Computed values

compound & space group & system & functional & remark & substitution energy E$_{sub}$ [eV] \\
\hline
Ni3CuAl6 & P3m1 & Zn substituting for Cu, 1 in 4 & PBEsol & - & 0.64 \\
MgHgSi$_{2}$As$_{4}$ & I$\bar{4}$ & Se$_{\mathrm{As}}$, site fraction 1/20 & PBEsol & - & 0.28 \\
LiVSe$_{2}$ & R3m & Fe$_{\mathrm{V}}$, site fraction 1/7 & PBEsol & doubtful: the cells may be in different spin or electronic states, so their differences needn't come from the stated change & 2.46 \\
TaW4Mo3 & Pmmm & Cr substituting for Mo (site 1 of 2), 1 in 12 & r2SCAN+rVV10 & - & 0.65 \\
Ca2MgCu3As4 & P-4m2 & Zn substituting for Cu (4-fold site), 1 in 12 & HSE06 & doubtful & 0.29 \\
La$_{4}$InTe$_{3}$ & I4/mmm & Ga$_{\mathrm{In}}$, site fraction 1/4 & r2SCAN+SOC & doubtful: it includes the strain energy of another functional's geometry & -0.12 \\
Mo$_{2}$Se$_{3}$Te & P$\bar{6}$m2 & Cl$_{\mathrm{Te}}$, site fraction 1/6 & r2SCAN+D3(BJ) & - & -0.26 \\
ZrNb$_{2}$WN$_{4}$ & P3m1 & Mo$_{\mathrm{Nb}}$ (site 1 of 2), site fraction 1/8 & PET-OMat-S (machine-learned potential) & - & 1.72 \\
Y$_{2}$Pd$_{6}$B & Fm$\bar{3}$m & Zn$_{\mathrm{Pd}}$, site fraction 1/24 & r2SCAN+rVV10 & doubtful: it includes the strain energy of another functional's geometry & 1.37 \\
K$_{2}$PbZrSe$_{4}$ & P2/m & Ag$_{\mathrm{K}}$ (site 1 of 2), site fraction 1/8 & r2SCAN & - & 2.85 \\
SrFeCr$_{2}$O$_{8}$ & P$\bar{3}$ & Cl$_{\mathrm{O}}$ (1-fold site), site fraction 1/24 & PBEsol & doubtful & 1.02 \\
NbTi$_{5}$C$_{6}$ & P2/m & N$_{\mathrm{C}}$ (site 2 of 4), site fraction 1/24 & PBEsol & - & -2.16 \\